Compound, Case, Theory, Remark, Result
"TiN (100), bare", "reaction [C6H5O]* + MoCl5 → Cl* + [C6H5O]MoCl4 at a full inhibitor layer of phenol (bound by phenol → C6H5O* + ½ H2; 5.6 per nm²), 1.78 nm² cell", r2SCAN+rVV10, "not checked against measurements; from a constrained structure, not a true saddle; its electronic state is in doubt; the adsorbed precursor is ionized, so this holds only at about one per cell", activation barrier relative to the adsorbed state 6.23 eV
"amorphous HfO₂ with an OH density of 6.7 per nm², holding the product of O-H* + MoO₂Br₂ → O-MoO₂Br* + HBr", "reaction MoO2Br* + H2 → MoHO2* + HBr, 1.19 nm² cell", HSE06-D3(BJ)//r2SCAN+rVV10, not checked against measurements; one patch of a glass that a learned potential made, activation barrier relative to the adsorbed state 1.22 eV; TS energy relative to separated reactants 1.07 eV; adsorbed-product state energy with respect to the isolated reactants 0.98 eV; overall energy change of reaction from isolated reactants to isolated products 1.40 eV; gaseous product desorption energy 0.42 eV